Computed values

Crystal, Symmetry, Case, Functional, Remark, Polaron binding energy [eV]
WS2 (tungsten(IV) sulfide), P-6m2, self-trapped hole, r2SCAN+rVV10, no self-trapped carrier was found, 0.00